Computed values

Crystal & Symmetry & System & Functional & Remark & Result \\
\hline
hydroxylated monoclinic ZrO2(-111), with 4.5 bridging OH per nm² & - & F atom (bonded to Zr of the surface; accepting an H bond from O; one of 2 alike) of reacted ClF3 (split into ClF (on O) and 2 × F (on Zr)), coverage 0.75 per nm² & PBEsol ΔSCF on r2SCAN+rVV10 geometries & not checked against measurements; other products may be lower & E$_B$(F 1s) minus mean E$_B$ of the 3 F bonded to Cl in gaseous ClF$_3$ -4.55 eV \\
(-111)-oriented monoclinic HfO$_2$ with a hydroxylated surface holding 2.3 terminal OH, 2.3 bridged OH and 2.3 H$_2$O per square nanometre & - & F atom (bonded to Mo; one of 2 alike) of intact adsorbed MoF6, adsorbed at a surface density of 0.76 × 10¹⁴ per cm² & PBEsol ΔSCF on r2SCAN+rVV10 geometries & not checked against measurements; a bond of the surface opens; less sure, as electrons probably drifted into a level that the hole pulls down & F 1s core-level shift (CLS) from the line of F bound to Mo in gas-phase MoF$_6$ -3.48 eV \\
Al$_2$O$_3$ (amorphous, bare surface) & - & F atom (in F5W; bonded to W, and to Al of the surface; F-W 2.00 Å, F-surface Al 1.99 Å) of reacted WF6 (split into F5W (on Al and O) and F (on Al)), adsorbed at a surface density of 0.90 × 10¹⁴ per cm² & PBEsol ΔSCF on r2SCAN+rVV10 geometries & not checked against measurements; one small patch, and a learned potential made the glass; other products may be lower; less sure, as electrons probably drifted into a level that the hole pulls down & F 1s core-level shift (CLS) from the line of F bound to W in gas-phase WF$_6$ -1.80 eV \\
MgO & Fm-3m & F on O's site next to Li on Mg's site, charge 0, atom: F with 5 Mg at 2.12 to 2.19 Å and 1 Li at 2.34 Å, part of the defect & r2SCAN ΔSCF & such values missed their lab check, which had only other elements & F 1s binding energy minus that of fluorine substituting for oxygen in charge state +1 -0.69 eV; F 1s initial-state CLS vs. F_O (q = +1) -0.74 eV; core-hole screening contribution to the F 1s binding-energy shift with respect to substitutional F_O with charge +1 0.05 eV \\